Simulation summary

At the LDA level, N-substituted o-ZrO₂ (Pca2₁, polar) with N on 6.25% of anion sites and compensating vacancies on 3.12% of O sites (stress-free, Zr32O58N4 cell) (remark: not checked against measurements; the polar phase is strongly distorted; a more distorted form of the stress-free polar phase is lower) shows an a-axis length of 5.160 Å, a cell parameter b of 5.041 Å and a cell length c of 5.060 Å.

At the LAK on r²SCAN geometries level, an O atom (neighbours In at 2.05 Å (which has 4 O), In at 2.21 Å (5 O), In at 2.22 Å (5 O); 3.24 Å from the defect) at an O vacancy (charge +1; the missing O was bonded to 1 In, 1 Ga and 1 Zn; nearest metals Ga at 1.9 Å, In at 2.1 Å, Zn at 2.7 Å, Zn at 2.8 Å and Zn at 3.4 Å) in amorphous InGaZnO4 of low density (5.53 g/cm³) (remark: a learned potential made the glass; it may ionize in a larger cell; this form is never the stable one in HSE06) shows a local s spin magnetization inside the PAW sphere of 0.004 electrons and a p component of the local spin magnetization in the PAW sphere of 0.059 electrons.